A (100)-oriented surface of Al5As6In (space group C2) (film 12.2 angstroms in thickness) was studied in EV93, where its ionization potential (IP) equals 5.04 eV.
The (100) surface of BaMgAsF (space group P4/nmm) (10.9 Å film) was studied in PBEsol, where its ionization potential (IP) equals 3.81 eV.
A (100)-oriented surface of CdCl2F2Rb2 (space group I4/mmm) (film 9.1 angstroms in thickness) was studied in HSE06, where its ionization potential (IP) equals 7.08 eV.
A (010)-oriented surface of AsCaZn (space group C2/m) (film 12.6 angstroms in thickness) was studied in SG4, where its ionization potential (IP) equals 3.30 eV.
Within HSE06, an arsenic-for-sulfur substitution (As_S) (site 1 of 3) in a sheet of Hf2Pt2S3Se5 (1 out of 9) is found to have an ionization potential (IP) of 6.11 eV.
The (10-10) surface of Sc2Te3 (space group R-3) (8.1 Å film) was studied in vdW-DF3-opt1, where its ionization potential (IP) equals 5.33 eV.
Within PBEsol, a (010)-oriented surface of Ba2CaO6U (space group P21/c) (film 12.2 angstroms in thickness) is found to have an ionization potential (IP) of 4.76 eV.
A (101)-oriented surface of Al2Se4Te (space group I4/m) (film 9.7 angstroms in thickness) was studied in HSE06, where its ionization potential (IP) equals 6.25 eV.
A (001)-oriented surface of BiGaO3 (space group Pnma) (film 10.8 angstroms in thickness) was studied in LDA (remark: doubtful: the cells may differ in a second way, such as a distortion that only some of them made, so their differences needn't come from the stated change), where its ionization potential (IP) equals 5.01 eV.
A (100)-oriented surface of Cd4STe4Zn (space group Imm2) (film 4.4 angstroms in thickness) was studied in HSE06, where its ionization potential (IP) equals 5.71 eV.
The (001) surface of SnF3 (space group Fm-3m) (4.3 Å film) was studied in r²SCAN, where its ionization potential (IP) equals 8.36 eV.
A (10-11)-oriented surface of Bi2O6Sr (space group P63/mcm) (film 6.6 angstroms in thickness) was studied in rev-vdW-DF2, where its ionization potential (IP) equals 6.96 eV.